{"compound": "TiSn15H64(-111)", "space_group": "P1, No. 1", "method": "r2SCAN+rVV10", "surface energy [J/m²]": 0.07}
{"compound": "Ba8Pt7HfTe8O48(10-10)", "space_group": "P312, No. 149", "method": "r2SCAN meta-GGA", "remark": "may be polar", "surface energy [J/m²]": 1.35}
{"compound": "La5GaSn2", "space_group": "I4/mcm", "system": "(411) surface", "method": "r2SCAN meta-GGA", "remark": "perhaps lowered by a distortion", "surface energy [J/m²]": 0.85}
{"compound": "La2NiPtO6", "space_group": "P21/c", "system": "(011) surface", "method": "r2SCAN meta-GGA", "remark": "may be polar", "surface energy [J/m²]": 1.72}
{"compound": "Hg8Zn7TiO16(01-15)", "space_group": "C2/m, No. 12", "method": "r2SCAN meta-GGA", "surface energy [J/m²]": 0.43}
{"compound": "MnFe4SiB2(213)", "space_group": "I4/mcm, No. 140", "method": "r2SCAN meta-GGA", "surface energy [J/m²]": 2.39}
{"compound": "Hf2Cu2Ga3(112)", "space_group": "Cmcm, No. 63", "method": "r2SCAN meta-GGA", "surface energy [J/m²]": 1.62}
{"compound": "C15 CaAl2", "space_group": "Fd-3m", "system": "(311) surface", "method": "r2SCAN meta-GGA", "surface energy [J/m²]": 0.98}